{"formula": "amorphous SiO2 with 4.1 Si-CH3 per nm²", "case": "reaction Mo(CO)6 → Mo(CO)5* + CO, 1.45 nm² cell, gas at 10 Pa", "xc": "transition-state theory on rev-vdW-DF2//r2SCAN+rVV10", "remark": "this method missed its lab check on sticking probabilities; may include the release of crowding strain; one patch of a glass that a learned potential made; the slab may have a lower form", "Arrhenius E_a of the reaction from the adsorbed state at 250 °C [eV]": 1.34, "log10 k_fwd (k_fwd in s⁻¹, adsorbed reactant) at 250 °C": 0.8, "log10 of the reverse rate constant in s⁻¹ at 250 °C": 9.4, "decadic logarithm of the reaction probability per incident molecule at 250 °C": -12.6}
{"formula": "a-Si₃N₄ slab terminated by NH₂ (4.3 nm⁻²) and NH (4.3 nm⁻²)", "case": "reaction [C2H3O2]* + HfCpCl3 → Cl* + [C2H3O2]Hf(C5H5)Cl2 (HfCpCl3 = trichloro(cyclopentadienyl)hafnium) at a full inhibitor layer of acetic acid (bound by AcOH + NH2* → C2H3O2* + NH3; 4.3 per nm²), A = 1.16 nm², P = 10 Pa", "xc": "transition-state theory on ωB97M-V//r2SCAN+rVV10", "remark": "not checked against measurements; from a constrained structure, not a true saddle; its edge-sharing tetrahedra may be unusually reactive; one patch of a glass that a learned potential made; the slab has a lower form; the true top may be higher; with estimated vibrations", "Arrhenius E_a of the reaction from the adsorbed state at 250 °C [eV]": 1.52, "log10 k_fwd (k_fwd in s⁻¹, adsorbed reactant) at 250 °C": -1.5, "decadic logarithm of the reaction probability per incident molecule at 250 °C": -10.3}
{"formula": "bare Ru(0001) surface", "case": "reaction [C6H15O3Si]* + Ru(PhEt)(Et-chd) → [C6H15O3Si]Ru(PhEt)* + Et-chd (Ru(PhEt)(Et-chd) = (1-ethyl-1,4-cyclohexadiene)(ethylbenzene)ruthenium) at a full inhibitor layer of trimethoxy(propyl)silane (bound by Si(nPr)(OMe)3 → SiC6H15O3* + ½ H2; 1.9 per nm²), A = 1.57 nm², P = 10 Pa", "xc": "transition-state theory on rev-vdW-DF2//r2SCAN+rVV10", "remark": "not checked against measurements; from a constrained structure, not a true saddle; the products lie above the transition state; with estimated vibrations", "Arrhenius E_a of the reaction from the adsorbed state at 250 °C [eV]": 2.49, "log10 k_fwd (k_fwd in s⁻¹, adsorbed reactant) at 250 °C": -9.0, "decadic logarithm of the reaction probability per incident molecule at 250 °C": -24.4}
{"formula": "bare Mo(110)", "case": "reaction Mo(PhEt)2 → C16H19Mo* + H* (by C-H scission; Mo(PhEt)2 = bis(ethylbenzene)molybdenum) at a full inhibitor layer of pyridine (bound by pyridine → C5H4N* + ½ H2; 4.6 per nm²), 1.54 nm² cell, gas at 10 Pa", "xc": "transition-state theory on r2SCAN+rVV10", "remark": "not checked against measurements; with estimated vibrations", "Arrhenius E_a of the reaction from the adsorbed state at 250 °C [eV]": 1.68, "log10 of the first-order pre-exponential factor for reaction of the adsorbed species in s⁻¹ at 250 °C": 12.5, "log10 k_fwd (k_fwd in s⁻¹, adsorbed reactant) at 250 °C": -3.7, "log10 of the reverse rate constant in s⁻¹ at 250 °C": 7.5}
{"formula": "bare W(110) surface", "case": "reaction HfCl4 → HfCl3* + Cl* at a full inhibitor layer of trichloro(propyl)silane (bound by Si(nPr)Cl3 → SiC3H7* + 3 Cl*; 1.3 per nm²), less one molecule per cell,, A = 1.48 nm², P = 10 Pa", "xc": "transition-state theory on r2SCAN+rVV10", "remark": "not checked against measurements; with estimated vibrations", "Arrhenius E_a of the reaction from the adsorbed state at 250 °C [eV]": 0.33, "log10 of the first-order pre-exponential factor for reaction of the adsorbed species in s⁻¹ at 250 °C": 13.1, "log10 k_fwd (k_fwd in s⁻¹, adsorbed reactant) at 250 °C": 9.9, "log10 of the reverse rate constant in s⁻¹ at 250 °C": 9.7, "log10 of forward reaction events per site per second at 250 °C, disregarding the reverse reaction": 4.1}
{"formula": "pristine amorphous HfO₂", "case": "reaction [C2H6N]* + MoCl5 → Cl* + [C2H6N]MoCl4* at a full inhibitor layer of (dimethylamino)trimethylsilane (bound by SiMe3(NMe2) → SiC3H9* + C2H6N*; 0.8 per nm²), A = 1.19 nm², P = 10 Pa", "xc": "transition-state theory on HSE06-D3(BJ)//r2SCAN+rVV10", "remark": "not checked against measurements; from a constrained structure, not a true saddle; one patch of a glass that a learned potential made; the true top may be higher; with estimated vibrations", "Arrhenius E_a of the reaction from the adsorbed state at 400 °C [eV]": 2.17, "log10 k_fwd (k_fwd in s⁻¹, adsorbed reactant) at 400 °C": -3.1, "log10 of the reverse rate constant in s⁻¹ at 400 °C": -2.9, "decadic logarithm of the reaction probability per incident molecule at 400 °C": 0.0}